{"formula": "elemental silicon-I", "case": "H–B defect pair (H_i–B_Si), charge 0, C3v symmetry, atom: the defect's H, with 1 B and 1 Si as neighbours", "xc": "r2SCAN", "B–H–Si bond angle [deg]": 178}